Calculated properties

When Mg1 Pb4 Se5 (space group C2/m, #12) (temperature: 600, bands: hse06, carriers: holes, doping: 19) is calculated with r2SCAN's bands fitted to HSE06's (with spin-orbit coupling), the band gap of the bands used, in HSE06 with spin-orbit coupling is 0.51 eV.
When Cs4 In1 Nb1 P4 (space group I222, #23) (temperature: 900, bands: hse06, carriers: holes, doping: 19) is calculated with r2SCAN's bands fitted to HSE06's (with spin-orbit coupling), the band gap of the bands used, in HSE06 with spin-orbit coupling is 1.57 eV.